crystal & symmetry & case & method & result \\
\hline
SnPtSSe3 & P3m1, #156 & Sb(S), 1 in 4 & PBE+D3(BJ) & lattice constant a 3.816 Å; lattice constant c 10.46 Å; mean distance from the doped site to its 3 nearest neighbours 2.866 Å; change in volume per atom 0.499 % \\
LaSbRu2O6 & R3 & N substituting for O (next to 2 Ru), 8.33% N & DFT (PBE) & lattice constant a 5.648 Å; lattice constant c 13.58 Å; mean distance from the doped site to its 2 nearest neighbours 1.786 Å; change in volume per atom 2.535 % \\
HfZrSnSe6 & P3m1, #156 & In(Zr), 1 in 4 & PBE+D3(BJ) & lattice constant a 3.780 Å; lattice constant c 18.02 Å; mean distance from the doped site to its 6 nearest neighbours 2.755 Å; change in volume per atom -0.243 % \\
Hf2Ni2Al & P4/mbm & - & DFT (PBE) & lattice constant a 6.984 Å; lattice constant c 3.299 Å; density 10.35 g/cm³; mean distance to the nearest neighbour 2.594 Å; shortest distance between two atoms 2.521 Å \\
Cu & Fm-3m & Pb substituting for Cu, 1 in 27 & DFT (PBEsol) & lattice constant a 3.630 Å; mean distance from the doped site to its 12 nearest neighbours 2.646 Å; change in volume per atom 4.298 % \\
ordered MgI1.25Br0.75 & Cm, #8 & - & r2SCAN+D3(BJ) & lattice constant a 13.91 Å; lattice constant b 8.075 Å; lattice constant c 6.772 Å; density 4.244 g/cm³; mean distance to the nearest neighbour 2.780 Å; β of the conventional cell 91.92 ° \\
Co3Ni2Si10 & C2/m, #12 & Al(Si) (next to 2 Co and 2 Ni), 3.33% Al & DFT (PBE) & lattice constant a 12.61 Å; lattice constant b 3.800 Å; lattice constant c 9.354 Å; mean distance from the doped site to its 4 nearest neighbours 2.396 Å; change in volume per atom 0.509 % \\
Sn3Ge7 & Cm & - & DFT (PBEsol) & lattice constant a 7.244 Å; lattice constant b 4.182 Å; lattice constant c 17.54 Å \\
Be2ZnCd3Te6 & P1, #1 & - & DFT (PBEsol) & lattice constant a 7.481 Å; lattice constant b 7.483 Å; lattice constant c 7.520 Å \\
ZrGeO4 & I-4m2 & - & DFT (PBE) & lattice constant a 3.860 Å; lattice constant c 10.32 Å; density 4.919 g/cm³; mean distance to the nearest neighbour 1.952 Å; shortest distance between two atoms 1.909 Å \\
GaAlBi2 & P-4m2 & - & DFT (PBE) & lattice constant a 4.566 Å; lattice constant c 6.421 Å \\
In2AsSb & P3m1 & - & DFT (PBEsol) & lattice constant a 4.449 Å; lattice constant c 7.326 Å \\
InGa2Al2As5 & R3m, #160 & - & DFT (PBEsol) & lattice constant a 4.068 Å; lattice constant c 49.81 Å \\
Ti5Nb2C3N4 & R3m, #160 & O(N) (site 4 of 4), 8.33% O & DFT (PBE) & lattice constant a 3.066 Å; lattice constant c 52.75 Å; mean distance from the doped site to its 6 nearest neighbours 2.258 Å; change in volume per atom 0.317 % \\
MgHfO3 (magnesium hafnate) & R-3, #148 & - & DFT (PBE) & lattice constant a 5.334 Å; lattice constant c 14.23 Å; density 7.127 g/cm³; mean distance to the nearest neighbour 2.044 Å; mean distance from Hf to its 6 nearest neighbours 2.104 Å \\
In2Sc2Cd2O7N & R3m, #160 & far pair & DFT (PBEsol) & lattice constant a 6.928 Å; lattice constant c 27.77 Å; shortest distance between the two N atoms 4.499 Å \\